NbLiS₃ (space group R3c) | r2SCAN | V/N: 19.5 A^3/atom